DFT results

Crystal, Symmetry, Method, Mean plasma energy ħω_p [eV]
TiCoP (titanium cobalt phosphide), Pnma, "r2SCAN, from the Fermi surface", 1.06
NbRe2, P-3m1, "r2SCAN, from the Fermi surface", 8.14
Pd4Zn3I (palladium zinc iodide), I4/mmm, "r2SCAN+rVV10, from the Fermi surface", 3.34
YRuSi (yttrium ruthenium silicide), Pnma, "PBEsol, from the Fermi surface", 2.90